First-principles data

Task: estimate the LDA result for NbCo2Al3 in P4/mmm.
Answer: density of states within about 0.2 eV of the Fermi energy 0.565 states/eV per atom

Q: What does HISS give for Pd-site Mn (MnPd) in pyrite-type palladium diselenide (1/8 substitution)?
A: The density of states within about 0.4 eV of the Fermi energy is 0.424 states/eV per atom.

Q: What does MACE-MPA-0 (machine-learned potential) give for Hf4MnRh3 in P4/mmm?
A: The softest optical mode frequency at q = 0 (negative if unstable) is 49.97 1/cm.

Task: estimate the r2SCAN+D3(BJ)-ATM result for a (11-20)-oriented YScCu2Ga2 surface in P-3m1 (6.4 Å thick) (remark: doubtful: it includes the strain energy of another functional's geometry).
Answer: γ_surf 1.9 J m-2

Q: What does PBEsol give for a neutral vacancy on the La sublattice (VLa) (next to 1 Ir and 2 Pt) in La8RuIrPt2 in P2/m (24-site supercell)?
A: The density of states within about 0.4 eV of the Fermi energy is 0.935 states/eV per atom.

Q: What does HSE06 give for the (100) surface of Mg5LaY2 in I4/mmm (5.3 Å film)?
A: The density of states within about 0.2 eV of the Fermi energy is 0.748 states/eV per atom.

Q: What does PET-OMAD-S (machine-learned potential) give for Si-site Zn (ZnSi) (site 2 of 3) in La2TiIr3Si4 in C222 (1/12 substitution)?
A: The energy of substitution is 1.1 eV.

Task: estimate the r2SCAN result for Be substituting for Pd (next to 2 Pd and 8 Ti) in Ti3Pd5 in P4/mmm (5% Be).
Answer: density of states within about 0.4 eV of the Fermi energy 0.669 states/eV per atom

Q: What does HSEsol give for Rh2ZnGe in P4/mmm?
A: The calculated band gap Eg is 0.0 eV.

Task: estimate the HSEsol result for a (001) film of CrAl2 (about 12 Å thick, with Ga for the outermost Al).
Answer: calculated band gap Eg 0.0 eV

Q: What does r2SCAN give for Zr2TiGe2 in P4/mbm?
A: The density of states within about 0.4 eV of the Fermi energy is 0.799 states/eV per atom.

Q: What does HSE06 give for PtNi3Ge2 in P4mm?
A: The C33 is 340.8 GPa, the C44 is 41.40 GPa and the Poisson's ratio (Voigt–Reuss–Hill average) is 0.376.

Task: estimate the r2SCAN result for a (110)-oriented CaLa5 surface in P4/mmm (10.3 Å thick).
Answer: calculated band gap Eg 0.0 eV

Q: What does HSE06 give for FeZn3 in I4/mmm?
A: The density of states within about 0.4 eV of the Fermi energy is 0.312 states/eV per atom, the spin polarization near EF is -34.80 % and the maximum spin magnetic moment on a single atom is 2.705 μB.

Task: estimate the LDA result for a (010)-oriented Ga2AlAs3 surface in Cc (6.9 Å thick).
Answer: ionisation energy 5.4 eV

Task: estimate the r2SCAN result for P-site S (SP) in BaIr8P4 in P-1 (1/8 substitution).
Answer: a-axis length 3.959 angstrom, lattice parameter b 7.586 angstrom, lattice parameter c 7.634 angstrom, average distance from the impurity site to the 5 nearest atoms 2.346 angstrom and relative variation of the volume per atom 0.025 %